DFT results

Q: What does r2SCAN give for monoclinic Bi2MgS4 (space group C2/m)?
A: The isochoric specific heat at 298 K is 0.285 J/(g K).

Q: What does r2SCAN give for tetragonal MgGaRhO4 (space group P4122)?
A: The isochoric specific heat at 298 K is 0.488 J/(g K).

Task: estimate the r2SCAN result for triclinic Cd2B2O5 (space group P-1).
Answer: isochoric specific heat at 298 K 0.452 J/(g K)

Q: What does r²SCAN+rVV10 give for rhombohedral PbSnTe2 (space group R3m)?
A: The isochoric specific heat at 298 K is 0.169 J/(g K).

Q: What does r²SCAN+U give for triclinic CoMnV4O12 (space group P1)?
A: The isochoric specific heat at 298 K is 0.646 J/(g K).

Task: estimate the r2SCAN result for spinel MgGa2O4.
Answer: isochoric specific heat at 298 K 0.564 J/(g K)

Task: estimate the r²SCAN+U result for monoclinic MnTi(PO4)2 (space group P21/m).
Answer: isochoric specific heat at 298 K 0.666 J/(g K)

Q: What does r2SCAN give for tetragonal Fe3VSe4 (space group P-4)?
A: The isochoric specific heat at 298 K is 0.346 J/(g K).

Task: estimate the r2SCAN result for Al2(SeO3)3 (space group P63/m).
Answer: isochoric specific heat at 298 K 0.568 J/(g K)

Task: estimate the r2SCAN result for monoclinic Y2Zr2O7 (space group C2/m).
Answer: isochoric specific heat at 298 K 0.456 J/(g K)

Task: estimate the r²SCAN+U+rVV10 result for tetragonal Cs3MnCl5 (space group I4/mcm).
Answer: isochoric specific heat at 298 K 0.344 J/(g K)

Q: What does r2SCAN give for hexagonal LiBeSb (space group P63mc)?
A: The isochoric specific heat at 298 K is 0.464 J/(g K).

Q: What does r²SCAN+rVV10 give for cubic AgSc5Te8 (space group F-43m)?
A: The isochoric specific heat at 298 K is 0.248 J/(g K).

Q: What does r²SCAN+rVV10 give for Cu3TaTe2Se2 (space group Cmm2)?
A: The isochoric specific heat at 298 K is 0.243 J/(g K).

Q: What does r2SCAN give for monoclinic Zn3(AsO4)2 (space group P21/c)?
A: The isochoric specific heat at 298 K is 0.510 J/(g K).

Q: What does r²SCAN+rVV10 give for monoclinic Ag2Al2Te3S (space group C2)?
A: The isochoric specific heat at 298 K is 0.271 J/(g K).

Q: What does r²SCAN+U give for Ni2PdF8 (space group C2/m)?
A: The isochoric specific heat at 298 K is 0.598 J/(g K).

Q: What does r²SCAN+U give for triclinic SrMgCr(PO4)2 (space group P-1)?
A: The isochoric specific heat at 298 K is 0.619 J/(g K).

Task: estimate the r²SCAN+U result for orthorhombic ZnMn3F8 (space group C222).
Answer: isochoric specific heat at 298 K 0.685 J/(g K)

Q: What does r2SCAN give for Ra3In2O5Cl2 (space group I4/mmm)?
A: The isochoric specific heat at 298 K is 0.253 J/(g K).

Q: What does r2SCAN give for tetragonal ScNbO4 (space group I41/a)?
A: The isochoric specific heat at 298 K is 0.553 J/(g K).

Task: estimate the r²SCAN+rVV10 result for orthorhombic CrO3 (space group Ama2).
Answer: isochoric specific heat at 298 K 0.696 J/(g K)

Task: estimate the r2SCAN result for Ba2Y2CuPtO8 (space group Pnma).
Answer: isochoric specific heat at 298 K 0.345 J/(g K)

Q: What does r2SCAN give for orthorhombic Zr3O3N2 (space group Cmc21)?
A: The isochoric specific heat at 298 K is 0.430 J/(g K).